DFT results

Ge11Sn (space group R3), neutral vacancy on the Sn sublattice, 48-atom cell, Sn-rich by BEEF-vdW (remark: doubtful: it includes the strain energy of another functional's geometry) → ΔEf 1.42 eV